Compound, System, Method, Remark, Result
"bare, unpassivated NiSi(010) (space group No. 62, Pnma setting, b shortest)", "surface Si atom (bonded to 4 Ni and Si, and to N of the adsorbate; level with the adsorbate-free surface's top heavy atom) beside intact adsorbed NH3, at a coverage of 0.89/nm²", RPBE ΔSCF on r2SCAN+rVV10 geometries, "its lab check passed, but had no case like this; the thin slab distorts; the surface is metastable, as it has a lower form", Si 2p3/2 core-level binding energy relative to EF (calibrated against one experimental peak) 99.97 eV; Si 2p3/2 BE shift from the substrate signal 0.29 eV
(0001) surface of β-Si3N4 with NH2 and NH coverages of 6.0 and 6.0 nm⁻², "Si atom (in ClH2Si; bonded to 2 H and Cl, and to N of the surface) of the adsorbed product of the step N-H* + SiH2Cl2 → N-SiH2Cl* + HCl, at a coverage of 0.67/nm²", HSE06 ΔSCF on r2SCAN+rVV10 geometries, "its lab check passed, but had no case like this; the product may have lower forms", "Si 2p3/2 core ionization energy (relative to the vacuum level of the surface with no adsorbate, calibrated using one experimental peak) 105.97 eV; Si 2p3/2 BE shift from the substrate signal 1.29 eV"
"Si(110), with one H on each top Si atom", "surface Si atom (bonded to 2 Si, and to 2 F of the adsorbate; 1.1 Å above the adsorbate-free surface's top heavy atom) beside reacted F2 (split into 2 × F (on Si)), coverage 0.80 per nm²", HSE06 ΔSCF on r2SCAN+rVV10 geometries, other products may be lower, "Si 2p3/2 core ionization energy (relative to the vacuum level of the surface with no adsorbate, calibrated using one experimental peak) 106.42 eV; Si 2p3/2 BE shift from the substrate signal 2.46 eV"
bare Mo(110), "Si atom (bonded to 4 F) of intact adsorbed SiF4, coverage 0.89 per nm²", RPBE ΔSCF on r2SCAN+rVV10 geometries, "its lab check passed, but had no case like this; at best metastable, as a reacted form is lower", Si 2p3/2 core-level binding energy relative to EF (calibrated against one experimental peak) 102.31 eV
"dried non-crystalline SiO2 with strained, surface-exposed Si and free OH at an areal density of 1.4 nm⁻²", "surface Si atom (bonded to 4 O, and to O of the adsorbate; 1.5 Å below the adsorbate-free surface's top heavy atom) beside intact adsorbed MeCHO, at a coverage of 0.69/nm²", r2SCAN ΔSCF on r2SCAN+rVV10 geometries, "its lab check passed, but had no case like this; one small patch, and a learned potential made the glass; the surface is metastable, as it has a lower form; at best metastable, as a reacted form is lower", "Si 2p3/2 core ionization energy (relative to the vacuum level of the surface with no adsorbate, calibrated using one experimental peak) 109.57 eV; Si 2p3/2 BE shift from the substrate signal 0.76 eV; ΔBE_initial(Si 2p3/2) vs. substrate peak 0.96 eV; Si 2p3/2 XPS shift due to final-state effects, measured from the substrate's own peak -0.20 eV"
clean NiAl(110) slab, "Si atom (bonded to O and 3 C) of intact adsorbed SiMe3(OMe), at a coverage of 1.08/nm²", r2SCAN ΔSCF on r2SCAN+rVV10 geometries, "its lab check passed, but had no case like this; the hole is probably overscreened in this small cell", Si 2p3/2 core-level binding energy relative to EF (calibrated against one experimental peak) 101.78 eV
clean Ir(111), "Si atom (bonded to 4 Cl, and to Ir of the surface) of intact adsorbed SiCl4, at a coverage of 0.98/nm²", PBEsol ΔSCF on r2SCAN+rVV10 geometries, "its lab check passed, but had no case like this; at best metastable, as a reacted form is lower", Si 2p3/2 core-level binding energy relative to EF (calibrated against one experimental peak) 101.42 eV
gaseous (3-aminopropyl)triethoxysilane (APTES), "Si atom (bonded to 3 O and C), free molecule", HSE06 ΔSCF on r2SCAN+rVV10 geometries, -, "Si 2p3/2 BE (vs. E_vac, one-point calibration to experiment) 106.88 eV; Si 2p3/2 BE shift from Si with 4 bonded H neighbors in SiH4 vapor -0.22 eV"